First-principles data

RPBE + transition-state theory with r2SCAN vibrations run on nickel monosilicide [Pnma], Ni excess of 0.2 at.% (remark: the same calculation in r2SCAN missed its lab check on diffusion in compounds; a lower path may exist) finished: Ea of the net-transport (non-tracer) diffusivity of Ni along b at 300 °C = 1.11 eV, log10 of the mass-transport (non-tracer) diffusion coefficient of Ni along the b axis in cm²/s at 100 °C = -21.6, log10 of the mass-transport (non-tracer) diffusion coefficient of Ni along the b axis in cm²/s at 300 °C = -16.3, log10 of the mass-transport (non-tracer) diffusion coefficient of Ni along the b axis in cm²/s at 400 °C = -14.9